* isolated system of one neutral beryllium atom and one neutral silicon atom, lowest electronic state found, spin-unrestricted: scalar-relativistic MP2 (remark: unlike r2SCAN's) N↑ − N↓ at 1.2 Å separation 0.00
* bare W(110), reaction MoOCl4 → MoOCl3* + Cl* at a full inhibitor layer of acetic acid (bound by AcOH → C2H3O2* + ½ H2; 7.4 per nm²), 1.48 nm² cell: rev-vdW-DF2//r2SCAN+rVV10 (remark: not checked against measurements; the inhibitors move aside, over an unknown barrier) reaction energy from the separated reactants to the adsorbed products -0.69 eV
* aqueous oxidation of the Si-Si bond of SiH(OSiH3)(SiH3)-SiH3 (a cluster model of silicon's native oxide) by H2O2, 3 further explicit waters, etchant at 1 mol/L, multistep oxidation: B3LYP-D4/C-PCM (remark: this method missed its lab check) increase in Gibbs energy at 25 °C across the pair of points setting the barrier in ωB97M-V 97.4 kJ mol⁻¹
* Tb-doped tetragonal (P42/nmc) Hf0.5Zr0.5O2 with Tb on 12.5% of cation sites and compensating vacancies on 3.12% of O sites, stress-free, one quasi-random Hf14Zr14Tb4O62 cell: r2SCAN+rVV10 (remark: the tetragonal cell is distorted, and is tetragonal only on average; nearer to cubic than to tetragonal) mass density ρ 8.310 g/cc, effective polar phonon frequency ω_eff 254 cm^-1
* wurtzite GaN [P63mc], F on N's site next to a vacancy of Ga, charge -1, atom: Ga with 3 N at 1.89 to 1.91 Å and 1 F at 2.06 Å, 2.1 Å from the defect: PBEsol ΔSCF on r2SCAN geometries (remark: such values missed their lab check, which had only other elements) Ga 2p core-electron binding energy shift (ΔCEBE) relative to the pristine lattice 0.54 eV
* monoclinic HfO2 [P21/c], interstitial Rh, net spin 1 μB at charge +2 and 0 μB at charge +1: r2SCAN (remark: such values missed their lab check) PL FWHM (0 K, electron capture, initial charge +2) 0.49 eV
* free-standing (001) slab of polar orthorhombic (Pca21) HfO2 with 6 cation layers, polar axis c, 1×2 cell, with 2 × (OH⁻ added on the positive face and H⁺ added on the negative face), doped with 2 Sc for Hf and 1 O vacancy per 52 Å² cell, dopants in the outermost cation layer at the polarization's negative face: LDA on r2SCAN+rVV10 geometries (remark: the same calculation in r2SCAN+rVV10 missed its lab check) segregation energy from the film's middle (negative if favorable) -0.485 eV per Sc
* HfN [#225], Mn diffusing by the vacancy mechanism, on N's site, paired with a vacancy of N: optB86b-vdW on r2SCAN geometries (remark: not checked against measurements) vacancy–solute binding energy, positive for attraction 0.09 eV
* LuCuSi [#194], r2SCAN structure: HSE06 ⟨vF⟩ 6.34 ×10⁵ m/s
* free-standing (110) slab of polar orthorhombic (Pca21) ZrO2 with 8 cation layers, polar axis c, with 3 HF taken up on each face per 37 Å² cell: PBEsol on r2SCAN+rVV10 geometries (remark: not checked against measurements; sensitive to the arrangement of H) vacuum-level difference ΔE_vac between the two sides (absolute value) 0.01 eV
* polar orthorhombic (Pca21) HfO2 with Gd on 6.25% of the cation sites and Nb on 6.25% of the cation sites, stress-free, one quasi-random Hf28Gd2Nb2O64 cell, lowest unconstrained path found for polarization reversal in 32 formula units: HSE06 on r2SCAN+rVV10 geometries (remark: not checked against measurements; its saddle is one of uniform reversal) ferroelectric switching barrier 48.0 meV per formula unit
* zinc blende SiGe [#216], H–P defect pair (H_i–P_Ge), an ordered alloy, charge 0, C3v symmetry: HSE06 at r2SCAN's lattice bond length r(H–Si) at the defect centre (64-site cell, one-point Brillouin-zone sampling) 1.545 Å, average P–Si bond length (3 bonds of the defect P, 64-site supercell, single k-point) 2.313 Å
* a-InGaZnO4 at a low density of 5.53 g/cm³, O atom (bonded to 1 Ga and 3 Zn; 3.91 Å from the defect) at interstitial H (charge +1; as a hydroxyl; nearest metals Ga at 2.3 Å, Zn at 2.6 Å, Zn at 2.9 Å, Zn at 3.6 Å and Zn at 3.6 Å): r2SCAN (remark: not checked against measurements; a learned potential made the glass; includes a lasting rearrangement of the glass; without the cell's charged background, about 0.2 eV higher per unit of positive charge; with the core hole its sign may differ) ΔEB(O 1s, initial state) with respect to the pristine-film O average 0.43 eV, ΔEB(O 1s, initial state) with respect to the same site in the defect-free cell -0.06 eV
* reactant complex of the gas-phase oxidative addition MoCp(CO)(NO) + HI → MoHCpI(CO)(NO), singlet: ωB97X-D3(BJ) I–H distance (bond broken in the reaction) 1.62 Å, Mayer bond index of the I-H bond that the reaction cleaves 0.93, Mo-I bond distance (bond that forms during the reaction) 2.70 Å, Mayer bond order of the Mo–I bond formed in the reaction 0.63, Mo-H bond distance (bond that forms during the reaction) 3.54 Å, Mayer bond order of the Mo–H bond formed in the reaction 0.02
* Cu (111), bare, reaction Hf(OtBu)4 → Hf(OtBu)3* + OtBu* (Hf(OtBu)4 = tetrakis(tert-butoxo)hafnium), 1.48 nm² cell: rev-vdW-DF2//r2SCAN+rVV10 (remark: r2SCAN+rVV10 missed its lab check on barriers; crowded by its periodic images) barrier height measured from the adsorbed state 0.52 eV, apparent activation energy relative to the separated reactants -0.35 eV
* dissociative ionization of gaseous SnH(NH2)2 to SnH(NH2)⁺ + NH2 + 2e⁻ by electron impact: r2SCAN-D4//ωB97X-D3(BJ) (remark: not checked against measurements) Eth (thermochemical, 0 K) 10.01 eV
* initially bare Mo(110), after adsorbing 28.6 H per nm², 0.84 nm² cell: r2SCAN+rVV10 (remark: a rebuilt layer, which a real surface needn't reach; from a provisional projection) mean ICOHP per H-Mo bond, added H with 2 Mo neighbors -2.18 eV, mean ICOBI per H–Mo bond, added H with 2 Mo neighbours 0.35
* organosilicate glass (SiCOH) with one methyl group to each Si (modelled as Si22C22O33H66), one H2O molecule, at one cell's lowest site, centred 2.04 Å from the nearest atom of the undisturbed glass, closest contact H to O 1.90 Å, at rest: r2SCAN+rVV10 (remark: the glass is a bond-switching model) harmonic wavenumber ν̃ of the highest-frequency guest mode in a rigid glass matrix 3730 cm^-1, 2nd highest harmonic vibrational wavenumber of the guest in the rigid glass 3650 cm^-1, 3rd highest harmonic frequency from the guest-only partial Hessian 1610 cm^-1, guest harm. vib. freq. (4th highest, glass fixed) 600 cm^-1, guest harm. vib. freq. (5th highest, glass fixed) 550 cm^-1, guest harm. vib. freq. (6th highest, glass fixed) 390 cm^-1
* gas-phase dissociative electron attachment e⁻ + TaEtCl3 → TaCl3⁻ + C2H5: ωB97M-V//ωB97X-D3(BJ) (remark: not checked against measurements; a ground state's spin is unsure) Eth (thermochemical, 0 K) 1.38 eV
* gas-phase N2H4 activation by Pt(CH3)2 through oxidative addition to yield Pt(CH3)2(NH2)2: transition-state theory with Eckart tunneling on PBE0-D3(BJ)//ωB97X-D3(BJ) (remark: the same calculation in ωB97M-V missed its lab check on rates; spin-contaminated; may be far slower at low pressure) log10 k at 100 °C (high-pressure limit, k in cm³ molecule⁻¹ s⁻¹) -22.1, log10 k at 200 °C (high-pressure limit, k in cm³ molecule⁻¹ s⁻¹) -20.5, log10 k at 300 °C (high-pressure limit, k in cm³ molecule⁻¹ s⁻¹) -19.3, log10 k at 400 °C (high-pressure limit, k in cm³ molecule⁻¹ s⁻¹) -18.5
* BaSi [#63], r2SCAN structure, axes c < a < b: LAK + Boltzmann transport with a constant mean free path (remark: the same calculation in r2SCAN missed its lab check; the mean Hall coefficient's sign depends on the scattering that is assumed; so anisotropic that a polycrystal's value can lie far from the mean) ordinary RH (B ∥ a, B → 0, 295 K) -50.6 ×10⁻¹⁰ m³/C, ordinary Hall coefficient for B ∥ b and ωcτ ≪ 1 at 295 K (RH < 0 for electrons) 108 ×10⁻¹⁰ m³/C, low-field ordinary Hall coefficient RH at 295 K for B ∥ c -68.7 ×10⁻¹⁰ m³/C, direction-averaged ordinary low-field Hall coefficient RH at 295 K (negative for electrons) -3.86 ×10⁻¹⁰ m³/C
* [Co(CH2N5)2(H2O)4]⁰(aq), octahedral, quartet, ligand bound by 2 ring N; ligand, in any protonation state: 5-aminotetrazolate: B3LYP-D4/C-PCM with no outer waters distance from the most positive H to its bonded O atom 0.970 Å, zero-point energy 542.4 kJ mol⁻¹, coordination number of cobalt 6
* amorphous SiO2 film surface with an areal OH density of 4.1/nm², reaction [C2H3O2]* + HfCp2Me2 → Me* + [C2H3O2]Hf(C5H5)2Me (HfCp2Me2 = bis(cyclopentadienyl)dimethylhafnium) at a full inhibitor layer of acetic acid (bound by AcOH + OH* → C2H3O2* + H2O; 3.4 per nm²), 1.45 nm² cell, gas at 10 Pa: transition-state theory on optB88-vdW//r2SCAN+rVV10 (remark: not checked against measurements; a higher saddle may lie on the way; an unconfirmed saddle; one patch of a glass that a learned potential made; the slab has a lower form; with estimated vibrations) Ea(from adsorbed state, 250 °C) in the Arrhenius rate law 1.14 eV, log10(k/s⁻¹) from the adsorbed state at 250 °C 1.0, lg(k_rev/s⁻¹), T = 250 °C -7.0, log10 of the reactive sticking coefficient at 250 °C -8.1
* H/Ge(001)-(2×1), reaction H* + H* → H2(g) (recombinative desorption) with one atom from each of two neighbouring top atoms that aren't dimerised (GeH-H and GeH-H), 2.56 nm² cell: HSE06-D3(BJ)//r2SCAN+rVV10 with a ωB97M-V cluster correction (remark: not checked against measurements) ΔE_rxn (separated products) 0.06 eV, reaction energy with products still adsorbed 0.04 eV, desorption energy of the gaseous product 0.02 eV
* Rh5Ge3 [#55], r2SCAN structure, axes c < a < b: LAK + Boltzmann transport with a constant mean free path (remark: not checked against measurements) three-axis average of the transverse orbital MR at a field-mean free path product of 100 T nm 2.7 %, three-axis average of the transverse orbital MR at a field-mean free path product of 1000 T nm 58 %, longitudinal orbital magnetoresistance Δρ/ρ at Bℓ = 100 T nm, averaged over three axes 1.1 %, longitudinal orbital magnetoresistance Δρ/ρ at Bℓ = 1000 T nm, averaged over three axes 22 %
* HF attack on SiF3-CH2SiH3 (a cluster representing SiC or SiCO) in water leading to Si–C cleavage, 3 further explicit waters, etchant at 1 mol/L, associative path: r2SCAN-D4/SMD//B3LYP-D4 (remark: this method missed its lab check; the change with temperature is unreliable) log10 of the per-bond transition state theory rate in s⁻¹ at 80 °C in 1 M etchant -7.2
* a 4-layer stack of MoS2 in AbA CaC AbA BaB stacking, sites lettered from the bottom, anions in capitals: optB86b-vdW (remark: not checked against measurements) VBM energy with the top-side vacuum level set to zero -5.548 eV, energy of the conduction band bottom with the top-side vacuum level set to zero -4.527 eV
* P21/c ZrO2 co-doped with 6.25% Gd and 3.12% Ge on the cation sublattice, charge-compensated by vacancies on 1.56% of O sites, stress-free, one quasi-random Zr29Gd2GeO63 cell: PBEsol tr(ε^S)/3 (static, relative) 20.4, lowest principal static κ at fixed strain 17.1, second-largest principal static permittivity at constant strain 21.1, largest principal static dielectric constant at fixed strain 22.9
* Al at the [1-210](10-11) STGB in hcp Ru (tilt axis [1-210], boundary plane (10-11)), one solute atom per 0.66 nm²: RPBE (remark: only its sign in r2SCAN was checked against measurements) change in Griffith work of interfacial separation per solute atom (Rice-Wang, negative if embrittling), solute at the energetically preferred site on either fracture surface -0.53 eV
* an isolated pair of neutral Be and Sc atoms, lowest electronic state found, relative to the separate atoms: scalar-relativistic CCSD(T) (remark: not checked against measurements) pair potential V(r) at r = 0.7 Å 96.95 eV, pair potential V(r) at r = 0.8 Å 61.06 eV, pair potential V(r) at r = 0.9 Å 38.32 eV, pair potential V(r) at r = 1 Å 24.42 eV, pair potential V(r) at r = 1.1 Å 16.10 eV, pair potential V(r) at r = 1.2 Å 11.18 eV
* a-In-Zn-O (cation ratio In:Zn = 1:3), Zn atom (bonded to 4 O; 3.72 Å from the defect) at an O vacancy (charge 0; the missing O was bonded to 2 In and 2 Zn; nearest metals Zn at 1.6 Å, Zn at 1.8 Å, In at 1.9 Å, In at 2.8 Å and Zn at 2.9 Å): LAK on r2SCAN geometries (remark: such values missed their lab check; a learned potential made the glass) nuclear quadrupole coupling constant C_Q of ⁶⁷Zn -19.1 MHz
* tetragonal HfO2 (P42/nmc) whose cation sites are 3.12% La and 3.12% Sc and whose O sites are 1.56% vacant for charge compensation, stress-free, one quasi-random Hf30LaScO63 cell: r2SCAN+rVV10 (remark: the tetragonal cell is distorted, and is tetragonal only on average) mass density ρ 10.201 g/cc, effective polar phonon frequency ω_eff 248 cm^-1